| Formula | Case | Functional | Remark | Result |
|---|---|---|---|---|
| atomic fluorine on Ti(0001) | 1.9 F atoms/nm², most stable site | BEEF-vdW on rescaled rev-vdW-DF2 geometries | the same calculation in rev-vdW-DF2 missed its lab check on pure metals; magnetic, but relaxed without spin | chemisorption energy of F relative to HF(g) − ½ H2(g), negative if exothermic -2.88 eV |
| one H2 molecule on free-standing monolayer h-BN with a triangular 16-atom hole (ten B and six N) whose 12 rim atoms are replaced by O | the relaxed defect's two sides differ, and one is called the upper | HSE06-D3(BJ) on r²SCAN+rVV10 geometries | r2SCAN+rVV10 missed its lab check on the few such cases measured | upper-side physisorption energy E_ads, negative for binding -0.043 eV |